Computed values

Task: estimate the LAK result for the lanthanum lead carbide La3PbC (space group Pm-3m) (DFT-r2SCAN optimised crystal structure).
Answer: Fermi velocity averaged over the Fermi surface 4.49 ×10⁵ m/s

Q: What does PBEsol on rescaled r2SCAN geometries give for a freestanding 0.88 nm thick membrane with (110) surface orientation, made of Cu (space group Fm-3m) (number of atomic layers N = 7)?
A: The DOS at EF is 0.301 states/(eV atom).

Q: What does scalar-relativistic Hartree-Fock give for an isolated pair of neutral Ne and As atoms (lowest electronic state found, relative to the separate atoms) (remark: not checked against measurements)?
A: The pair interaction energy at an interatomic distance of 0.15 Å is 10972.3 eV, the pair interaction energy at an interatomic distance of 0.2 Å is 6332.0 eV, the pair interaction energy at an interatomic distance of 0.25 Å is 4057.0 eV, the pair interaction energy at an interatomic distance of 0.3 Å is 2666.4 eV, the pair interaction energy at an interatomic distance of 0.35 Å is 1809.6 eV and the pair interaction energy at an interatomic distance of 0.4 Å is 1267.0 eV.

Task: estimate the B2GP-PLYP-D3(BJ)//ωB97X-D3(BJ) result for gaseous IrOCl (name: chlorooxoiridium) (remark: not checked against measurements; a ground state's spin is unsure; spin-contaminated).
Answer: AEA 2.42 eV and VDE (anion) 2.73 eV

Q: What does rev-vdW-DF2 give for the reaction CoCp(CO)* → Co(Cp)* + CO* on Si-terminated CoSi2(111) (remark: this method puts whole depositions too far uphill)?
A: The surface reaction energy ΔE, each adsorbate in its own cell is -0.93 eV.

Task: estimate the HISS result for an O vacancy with added NH near the interface of amorphous Al2O3 on amorphous InGaZnO4 (6.4 Å into the amorphous InGaZnO4 from interface 1) (remark: one site in one model; a metastable level in HSE06; the same calculation in HSE06 missed its lab check).
Answer: E(+1/0) − EV, with EV of amorphous InGaZnO4 1.62 eV

Q: What does HSE06 on r2SCAN geometries give for a Zn atom (bonded to 4 O; 3.64 Å from the defect) at an O vacancy holding one H (charge +1; as H on metal; the missing O was bonded to 1 Ga and 2 Zn; nearest metals Ga at 1.7 Å, Zn at 1.8 Å, Zn at 2.4 Å, Zn at 3.3 Å and Zn at 3.4 Å) in InGaZnO4 (amorphous, low density, 5.53 g/cm³) (remark: such values missed their lab check; a learned potential made the glass)?
A: The ⁶⁷Zn C_Q is 24.2 MHz.

Task: estimate the ωB97M-V//ωB97X-D3(BJ) result for the gas-phase dissociation Te(SiH3)2⁻ → Te(SiH3) + SiH3⁻ (remark: not checked against measurements).
Answer: ΔE_diss(0 K) 1.48 eV

Task: estimate the HSE06-D3(BJ)//r2SCAN+rVV10 result for the reaction Cr* + Hhfac(g) → Cr(hfac)* + H* (on O) at a top Cr atom (originally bonded to 5 O) on unpassivated Cr2O3(01-12) surface (cell area 1.32 nm²) (remark: not checked against measurements).
Answer: reaction energy of the ligand uptake step -2.91 eV

Task: estimate the rev-vdW-DF2//r2SCAN+rVV10 result for the reaction [C4H12NSi]* + Ru(tmm)(CO)3 → [C4H12NSi]Ru(tmm)(CO)2* + CO (Ru(tmm)(CO)3 = tricarbonyl(trimethylenemethane)ruthenium) at a full inhibitor layer of bis(dimethylamino)dimethylsilane (bound by SiMe2(NMe2)2 + H* → SiC4H12N* + C2H7N; 1.7 per nm²) on a-HfO2 (6.7 OH/nm²) (supercell area of 1.19 nm²) (remark: not checked against measurements; an unconfirmed saddle; one patch of a glass that a learned potential made).
Answer: ΔETS (vs. separated reactants) 1.68 eV and barrier height measured from the adsorbed state 2.07 eV

Task: estimate the rev-vdW-DF2 result for the splitting of adsorbed SiHI into adsorbed SiI and one hydrogen adatom on the silicon-terminated (210) face of TiSi (axis lengths b < c < a).
Answer: Si-H bond length in the transition state (breaking bond) 2.07 angstrom, ν_imag of the transition state (magnitude, slab frozen) 719 cm⁻¹, net Bader charge on the adsorbate in the activated complex -0.84 e and ZPE difference between transition state and initial state -0.09 eV

Q: What does r2SCAN+rVV10 give for the reaction O-H* + Ru(tmm)(CO)3 → O-Ru(CO)3(tmm·H)* (Ru(tmm)(CO)3 = tricarbonyl(trimethylenemethane)ruthenium) at a full inhibitor layer of methanesulfonic acid (bound by MeSO3H + OH* → CH3SO3* + H2O; 3.4 per nm²), less one molecule per cell, on a-SiO2 (4.1 OH/nm²) (supercell area of 1.45 nm²) (remark: not checked against measurements; one patch of a glass that a learned potential made; the slab has a lower form)?
A: The ΔE, separated reactants → adsorbed products is -0.14 eV.

Task: estimate the rev-vdW-DF2//r2SCAN+rVV10 result for the reaction H(g) → H(surface) on H-adsorbed Al(100) (θ = 25.1 H/nm², initially adsorbate-free surface) (cell area 1.27 nm²) (remark: r2SCAN+rVV10 missed its lab check; a rebuilt layer, which a real surface needn't reach).
Answer: mean reaction energy between zero coverage and this coverage -2.41 eV

Q: What does optB88-vdW//rev-vdW-DF2 give for carbon adatom on the (100) face of HfN with both hafnium and nitrogen in the terminating layer (remark: the same calculation in rev-vdW-DF2 missed its lab check; the program warned about an electronic state)?
A: The formation energy (reference species: CH4(g), H2(g)) is 2.59 eV.

Q: What does ωB97M-V/C-PCM//B3LYP-D4 give for the aqueous cleavage of the Si-O bond of Si(OH)3-OGe(OH)3 (a cluster model of SiGe's oxide) by water (helped by H3PO4) (plus 3 explicit H2O, etchant conc. 1 M, proceeding associatively) (remark: this method missed its lab check)?
A: The Gibbs free energy of association of the separated reactants into the reactant complex at 25 °C is 29.7 kJ/mol, the Gibbs energy change from the separated reactants to the first intermediate (adduct) at 25 °C is 54.8 kJ/mol, the TS2 free energy vs. free reactants (2 H transfers, 25 °C) is 79.7 kJ/mol, the ΔG(separated reactants → adduct Int2) at 25 °C is 71.9 kJ/mol, the Gibbs energy ΔG of transition state 3 (hydrogen transfer step) with respect to infinitely separated reactants at 25 °C is 71.9 kJ/mol and the free energy of adduct intermediate IM3 with respect to the isolated reactants at 25 °C is 70.8 kJ/mol.

Task: estimate the RPBE result for chlorine at an interstitial site (Cl(i)) in Al3Li intermetallic (space group Pm-3m) (remark: not checked against measurements; a host atom left its site as it relaxed).
Answer: relative formation energy of Cl (most stable site = 0) under extreme Al-rich conditions, at which a native defect forms at no energy cost 1.34 eV, relative formation energy of Cl (most stable site = 0) under extreme Li-rich conditions, at which a native defect forms at no energy cost 1.45 eV and formation energy relative to the most stable Cl site, at the midpoint of the chemical potential range 1.39 eV

Q: What does harmonic transition-state theory on rev-vdW-DF2 give for the reaction CpH* → (Cp)* + H* on Rh(111) precovered with 7.9 CO per nm² (1.01 nm² cell) (remark: this method missed its lab check on clean surfaces' barriers; any barrier to entering the layer is left out)?
A: The log10 γ (reaction probability per gas-phase collision with the surface, no blocking by the layer, 300 °C) is 0.0.

Task: estimate the CCSD(T)//ωB97X-D3(BJ) result for gaseous SeH(iPr) (name: hydrido(isopropyl)selenium) (remark: not checked against measurements).
Answer: IP_ad 8.69 eV

Task: estimate the r2SCAN+rVV10 result for a short-circuited Mo(110)/wurtzite Al0.67Sc0.33N(0001)/Mo(110) capacitor (10 cation planes thick, ordered alloy with zigzag chains of the rarer cation, bcc Mo strained to fit the film, abrupt single-domain model, at the interface that the polarization points toward) (remark: not checked against measurements).
Answer: vertical distance between the outermost film cations and the electrode's surface plane 2.59 angstrom, vertical buckling in the electrode's terminating layer at the interface 0.42 angstrom, Q_Bader/A of the electrode's nearer half -3.18 e/nm², mean Bader charge on the outermost nitrogen atoms of the film -2.21 e and maximum height of the film's N atoms above its outermost cation plane -0.31 angstrom

Task: estimate the transition-state theory on HSE06-D3(BJ)//r2SCAN+rVV10 result for tricarbonyl(trimethylenemethane)ruthenium adsorbed on a full inhibitor layer of butyltrihydroxysilane (bound by Si(nBu)(OH)3 + NH2* → SiC4H11O3* + NH3; 3.4 per nm²), less one molecule per cell, on amorphous Si3N4 surface with 4.3 NH2 nm⁻² and 4.3 NH nm⁻² (1.16 nm² slab cell, gas phase at 10 Pa) (remark: not checked against measurements; one patch of a glass that a learned potential made; the reference layer relaxed to a lower form; the slab has a lower form; with estimated vibrations).
Answer: log₁₀ of the equilibrium fractional surface coverage of the undissociated molecule at 250 °C, reactions excluded -7.7

Task: estimate the B2GP-PLYP-D3(BJ)//ωB97X-D3(BJ) result for the gas-phase dissociative electron attachment e⁻ + AlBr3(NHMe2) → AlBr3⁻ + HNMe2 (remark: not checked against measurements).
Answer: thermochemical threshold at 0 K 0.36 eV

Q: What does harmonic transition-state theory on r2SCAN+rVV10//rev-vdW-DF2 give for the reaction CH3CO* + O* → CH2CO* + OH* on the Ru(0001) surface (remark: the same calculation in rev-vdW-DF2 missed its lab check on barriers; the barrier may be too low, as DFT didn't follow the whole path)?
A: The log10 of the forward rate coefficient in s⁻¹ per surface site at 200 °C, for unit coverages of the reactants is -3.2, the log10 of the forward rate coefficient in s⁻¹ per surface site at 300 °C, for unit coverages of the reactants is -0.6, the log10 of the forward rate coefficient in s⁻¹ per surface site at 400 °C, for unit coverages of the reactants is 1.3 and the base-10 logarithm of the per-site reverse rate constant in s⁻¹ at 300 °C and unit coverages is 4.1.

Task: estimate the ωB97X-D3(BJ) result for the post-reactive complex in the gas-phase abstraction reaction of NbF5 with SiH3 to give NbF4 and SiH3F (doublet state).
Answer: Nb–F separation for the bond that undergoes scission in the reaction 2.34 angstrom, Mayer bond order (MBO) of the Nb–F bond cleaved during the reaction 0.16, d(Si–F) for the bond formed by the reaction 1.65 angstrom and bond order (Mayer) of the Si–F bond formed on going from reactants to products 0.84

Task: estimate the harmonic transition-state theory on optB88-vdW//rev-vdW-DF2 result for SiH3SiH2_ads → SiH3_ads + SiH2_ads on the Co/Si-terminated (100) face of CoSi (areal density of preadsorbed Si = 12.8 nm⁻²) (A = 1.17 nm²) (remark: the same calculation in rev-vdW-DF2 missed its lab check on clean surfaces' barriers).
Answer: log10(k1/s⁻¹), forward step, T = 200 °C 0.6, log10(k1/s⁻¹), forward step, T = 300 °C 2.6, log10(k1/s⁻¹), forward step, T = 400 °C 4.0 and base-10 logarithm of the per-site reverse rate constant in s⁻¹ at 300 °C and unit coverages 1.2

Q: What does r²SCAN give for silicon-site palladium (Pd(Si)) in 4H-SiC (space group P6_3mc) (hexagonal Si site, spin moment 3 μB in charge state -1 and 2 μB in charge state -2) (remark: from an extrapolated curve; such barriers missed their lab check, and real ones can be far lower)?
A: The classical thermal barrier for electron capture from the 1D configuration-coordinate model, starting charge state -1 is 0.02 eV.

Q: What does r2SCAN+rVV10 give for Pb-doped m-Hf0.5Zr0.5O2 (P21/c), 9.38 cat% Pb, with 4.69% compensating O vacancies (no applied stress, one SQS realization with cell contents Zr15Hf14Pb3O61) (remark: not checked against measurements)?
A: The smallest of the three pseudocubic lattice parameters is 5.164 angstrom, the intermediate pseudocubic lattice parameter is 5.172 angstrom and the longest pseudocubic axis is 5.322 angstrom.

Q: What does HSE give for a magnesium–hydrogen defect pair (Mg(Ga)–H(i)) in β-Ga2O3 (space group C2/m) (charge +1, spin 1/2, on the Ga site with 6 O at a mean 2.00 Å, about C1 symmetry, nucleus: Mg with 6 O at 1.97 to 2.18 Å, part of the defect, 2.13 Å from the atom with the most spin)?
A: The e²qQ/h for ²⁵Mg is -10.1 MHz, the EFG asymmetry parameter η is 0.63, the net spin within the atom's Voronoi cell is -0.004 electrons, the PAW-sphere s spin population of the atom is -0.001 electrons and the integrated p spin density inside the atomic PAW sphere is -0.001 electrons.

Task: estimate the harmonic transition-state theory on r2SCAN+rVV10//rev-vdW-DF2 result for the decomposition of chemisorbed or physisorbed CH3C(C)CH2 to surface-bound CH3C(C)CH and H on Al/Ni-terminated NiAl(110) (remark: the same calculation in rev-vdW-DF2 missed its lab check on barriers).
Answer: log10(k1/s⁻¹), forward step, T = 200 °C 2.8, log10(k1/s⁻¹), forward step, T = 300 °C 4.6, log10(k1/s⁻¹), forward step, T = 400 °C 5.9 and base-10 logarithm of the per-site reverse rate constant in s⁻¹ at 300 °C and unit coverages 4.7

Task: estimate the HSE06 on r2SCAN geometries result for an O atom (bonded to 2 In and 2 Zn; 3.60 Å from the defect) at interstitial H (charge +1; as a hydroxyl; nearest metals Zn at 2.2 Å, Zn at 2.5 Å, In at 2.6 Å, In at 2.7 Å and Ga at 2.9 Å) in non-crystalline In–Ga–Zn oxide with [In]:[Ga]:[Zn] = 5:1:6 (remark: such values missed their lab check; a learned potential made the glass).
Answer: nuclear quadrupole coupling constant C_Q of ¹⁷O 1.28 MHz

Q: What does r²SCAN give for an O atom (bonded to 4 In; 3.67 Å from the defect) at interstitial H (charge -1; as a hydroxyl; nearest metals In at 2.7 Å, In at 2.9 Å, In at 2.9 Å, In at 3.0 Å and In at 3.2 Å) in amorphous In2O3 (remark: not checked against measurements; a learned potential made the glass; the structure isn't a minimum in HSE06; it may ionize in a larger cell; metals trap two of the electrons, and in HSE06 such forms are almost never as stable as charge +1; includes a lasting rearrangement of the glass; without the cell's charged background, about 0.2 eV higher per unit of positive charge; with the core hole its sign may differ)?
A: The initial-state chemical shift of the O 1s binding energy from its mean in the defect-free film is 0.24 eV and the defect-induced initial-state shift in the O 1s binding energy of the same atom is 0.26 eV.

Task: estimate the HSE result for a substitutional indium atom (In(Si)) in diamond cubic Si (μi = μi(pure element) for every species) (remark: not checked against measurements).
Answer: formation energy ΔEf with the Fermi level at the center of the bandgap 1.50 eV, equilibrium charge state for a mid-gap Fermi level -1 e, defect formation energy of the 0 charge state for EF at the valence band edge 1.74 eV and defect formation energy of the -1 charge state for EF at the valence band edge 2.07 eV

Q: What does HSE06 on r2SCAN geometries give for the barium titanium oxide BaTiO3 (space group P4mm) (tetragonal perovskite structure, in tension along [110], other stresses relaxed) (remark: the same calculation in r2SCAN missed its lab check; in r2SCAN the structure is unstable, or nearly so, even before it's strained; another distortion may set in much earlier; earlier instabilities weren't tested)?
A: The theoretical tensile strength (estimated at the strain of the r2SCAN stress peak) is 54.8 GPa.